Calculated properties

GeSi₂O₆ in C2, +1.5% biaxial (100) strain at constant perpendicular cell length by PBE -> energy relative to the unstrained structure 1.556 meV per atom, average in-plane stress (tensile positive) 1.442 GPa
MgCdS₂ in R3m, +0.5% equibiaxial strain in (0001) by SevenNet-0 (machine-learned potential) -> energy relative to the unstrained structure 0.365 meV per atom, average in-plane stress (tensile positive) 0.475 GPa
rocksalt titanium(III) nitride, +0.8% equibiaxial strain in (111) by GFN1-xTB (tight binding) -> energy relative to the unstrained structure 1.711 meV per atom, average in-plane stress (tensile positive) 3.041 GPa
SnMgNa₂ in P6₃/mmc, under uniaxial strain of +2% in the [0001] direction by MACE-MPA-0+D3(BJ) (machine-learned potential) -> energy relative to the unstrained structure 1.366 meV per atom, uniaxial stress (tension positive) 0.820 GPa
SrAgBi in P63/mmc, +3.38% shear strain between [11-20] and [0001] by LDA -> energy relative to the unstrained structure 2.662 meV per atom, shear stress τ 0.896 GPa
α-elemental tin, +3% strain along the [111] axis, no transverse cell relaxation by PET-MAD-S 1.6 (machine-learned potential) -> energy relative to the unstrained structure 6.929 meV per atom, uniaxial stress (tension positive) 2.026 GPa
L10 ZnPt, -2.4% equibiaxial strain in (001) by PBE (remark: doubtful) -> energy relative to the unstrained structure 9.058 meV per atom, average in-plane stress (tensile positive) -4.856 GPa
HgZn2SeTe2 in P3m1, -1.2% biaxial strain in the (0001) plane by PBEsol -> energy relative to the unstrained structure 2.412 meV per atom, average in-plane stress (tensile positive) -1.083 GPa
In₂GeSiO₇ in Cm, under uniaxial strain of +1% in the [010] direction by SevenNet-l3i5 (machine-learned potential) -> energy relative to the unstrained structure 0.439 meV per atom, uniaxial stress (tension positive) 1.091 GPa
C14 Mn₂Ti, +2.4% equibiaxial strain in (0001) by MACE-MPA-0 (machine-learned potential) -> energy relative to the unstrained structure 11.98 meV per atom, average in-plane stress (tensile positive) 6.094 GPa
Ga₄Sb₃As in Cm, +2% equibiaxial strain in (001) by MACE-MPA-0 (machine-learned potential) -> energy relative to the unstrained structure 6.280 meV per atom, average in-plane stress (tensile positive) 1.740 GPa
Sn₂GeSiO₈ in Pmmm, +1.6% strain along the [100] axis, no transverse cell relaxation by rigid-ion Morse (force field) -> energy relative to the unstrained structure 3.721 meV per atom, uniaxial stress (tension positive) 7.004 GPa